Q: What does r2SCAN give for a neutral Ru interstitial in La2RuSi in R3m (28-atom cell) (remark: doubtful: the average over energy may be far from the value at the Fermi level itself, and can even change the other way)?
A: The density of states within about 0.4 eV of the Fermi energy is 0.914 states/eV per atom.

Q: What does r2SCAN give for the (010) surface of HfZrBi in Pnma (7.8 Å film)?
A: The surface energy is 1.51 J/m^2.